crystal & symmetry & case & lab value & functional & remark & result \\
\hline
CdMg$_4$O$_5$ & I4/mmm, No. 139 & - & - & MS0 & doubtful: it includes the strain energy of another functional's geometry & formation energy from the elements -2.46 eV/atom \\
Pt2NiAl3 & Ibam & - & - & TM & - & electronic density of states near the Fermi level (within about 0.4 eV) 0.521 states/eV per atom \\
Nb$_4$GaC$_2$ & R-3m, No. 166 & -2% [11-20] uniaxial strain & - & PET-MAD-S 1.6 (machine-learned potential) & - & energy relative to the unstrained structure 4.924 meV atom⁻¹; uniaxial normal stress (compression negative) -5.416 GPa \\
Li$_3$La$_3$Pd$_2$PtSi$_3$ & Imm2, No. 44 & fixed Li$_3$Sc$_3$Pd$_2$PtSi$_3$ cell & - & AM05 & - & calculated electronic band gap 0.31 eV \\
InAl$_2$BAs$_4$ & Cm, No. 8 & - & - & MACE-MPA-0 (machine-learned potential) & - & G$_H$ 28.24 GPa; VRH Young's modulus 74.23 GPa; Poisson's ratio (Voigt–Reuss–Hill average) 0.314; empirical-model Hv 4.265 GPa; isotropic aggregate V$_P$ 4.870 km/s; transverse sound velocity v$_t$ of the polycrystalline aggregate 2.535 km/s \\
Pb$_3$ZnS$_3$Se & R3m, No. 160 & - & - & DFT-LDA & doubtful: it includes the strain energy of another functional's geometry & formation energy from the elements -0.61 eV/atom \\
Mn$_3$Pb$_3$Se$_5$Te & P3m1, No. 156 & - & - & GGA-PBEsol & - & formation energy from the elements -0.31 eV/atom \\
PdGeS$_4$ & P2/m, No. 10 & - & - & r²SCAN+D3(BJ) & doubtful: it includes the strain energy of another functional's geometry & formation energy from the elements -0.39 eV/atom \\
Li$_7$TaO$_6$ & R3, No. 146 & under biaxial strain of +1% in the (10-10) plane, other dimensions fixed & - & HSE06 hybrid DFT & - & calculated electronic band gap 6.10 eV \\
Mg$_4$HfSiO$_8$ & P3m1, No. 156 & - & - & rMS-RPBEl & - & calculated smallest valence-to-conduction band gap at the same k-point 4.581 eV \\
Ti4AlGeC2 & P-6m2 & - & - & HSE06 hybrid DFT & without LO-TO splitting & highest phonon wavenumber at q = 0 (without LO–TO splitting) 660 cm-1 \\
Ga$_3$Al$_5$P$_7$As & R3m, No. 160 & - & - & M06-SX & - & calculated electronic band gap 2.15 eV \\
alpha-Fe & - & (110) plane strained biaxially by +1% & unstrained Fe (Im-3m): saturation moment per atom 2.2 μB (bulk) & OFR2 & - & total magnetic moment per atom 2.18 Bohr magnetons per atom \\
MnSe$_2$ & Cmmm, No. 65 & - & MnSe2 (pyrite, Pa-3): ordered moment 5 μB (for Mn) & HSE06 hybrid DFT & - & electronic density of states near the Fermi level (within about 0.2 eV) 0.550 states/eV per atom; maximum local spin moment 3.775 μ_B \\
CO$_2$ & P4$_2$/mnm, No. 136 & input structure in space group P42/mnm & CO2 (solid, Pa-3): density 1.565 g/cm³ (193 K) & HSE06+D3 & - & crystal density 1.613 g/cm³; average nearest-neighbor distance 1.162 Å; a-axis length 4.341 Å; c 4.807 Å; minimum pair distance r$_{min}$ around C sites 1.162 Å \\
Hf$_2$Nb$_3$MoN$_6$ & Amm2, No. 38 & - & - & HSE06 hybrid DFT & - & electronic density of states near the Fermi level (within about 0.4 eV) 0.252 states/eV per atom \\
Pr2Zr2O5S2 & I4/mmm & -1.5% biaxial strain in the (001) plane & - & HSE06 hybrid DFT & - & total magnetic moment per atom 0.36 Bohr magnetons per atom \\
TiFeB$_2$ & P2$_1$/c, No. 14 & - & - & r2SCAN meta-GGA & - & formation energy from the elements -0.54 eV/atom \\
La$_8$Sc$_2$Sb$_2$SeS$_3$ & C2/m, No. 12 & - & - & PET-OMat-S (machine-learned potential) & - & G$_H$ 19.74 GPa; VRH Young's modulus 52.43 GPa; Poisson's ratio (Voigt–Reuss–Hill average) 0.328; isotropic aggregate V$_P$ 3.705 km/s; transverse sound velocity v$_t$ of the polycrystalline aggregate 1.875 km/s; Debye temperature Θ$_D$ from the average sound velocity 201.6 K \\
MoCr$_2$Ge & Ama2, No. 40 & (010) plane strained biaxially by -2% & - & r2SCAN meta-GGA & doubtful & energy relative to the unstrained structure 15.70 meV atom⁻¹ \\
Cd2MnO3 & P-3m1 & - & - & PET-OMat-S (machine-learned potential) & - & G$_H$ 47.06 GPa; VRH Young's modulus 125.8 GPa; C11 195.9 GPa; C12 99.44 GPa; C13 92.23 GPa; C33 198.8 GPa \\
MnCoPtAu$_6$ & Cm, No. 8 & - & - & PBEsol+DMFT & - & calculated electronic band gap 0.00 eV \\
Ba$_3$LaCu$_4$ & P4/mmm, No. 123 & - & - & GGA-PBEsol & - & atomic volume 27.2 Å^3/atom \\
HfZrNiCo & F-43m & on the lattice of HfZrRuCo & - & GGA-PBEsol & - & Debye temperature Θ$_D$ from the average sound velocity 259.5 K \\